With HSE06, we obtain for the (11-20) surface of Si2GeSn (R3m) (8.2 Å film, hydrogen-capped) a calculated VBM–CBM gap of 1.8 eV.
Calculations on the (001) surface plane of monoclinic Ag₂CO₃ (thickness t = 5.0 Å) with LAK (remark: doubtful: it includes the strain energy of another functional's geometry) yield a surface energy σ of 0.6 J/m^2.
With rev-vdW-DF2, we obtain for a nanosheet of orthorhombic GeS (1L) an energy of cleavage of 0.5 J/m^2.
Calculations on the (010) surface of InScAl2O6 (P21/c) (7.7 Å film) with LDA yield an EA of 4.3 eV.
With PBE+D3(BJ), we obtain for Ga at the Ag position (Ga_Ag) in CaAg (Cmcm) (1-in-12 replacement) an average DOS within approximately ±0.4 eV of the Fermi level of 0.594 states/eV per atom.
Calculations on the (112̄0) surface plane of rhombohedral LaOF (R3̄m) (thickness t = 6.0 Å) with GGA-PBE (remark: doubtful: it includes the strain energy of another functional's geometry) yield a surface energy σ of 0.8 J/m^2.
Calculations on neutral antisite In on the Al sublattice (In_Al) (site 3 of 3) in InGa₂Al₃As₆ (P1) (cell size N_atoms = 24) with WC yield a calculated largest gap near EF of 0.473 eV and a calculated HOMO-LUMO energy gap ΔEHL of 0.473 eV.
With GGA-PBE, we obtain for the (101̄0) surface plane of MoRe (R3̄m) (thickness t = 4.8 Å) a surface energy σ of 2.8 J/m^2.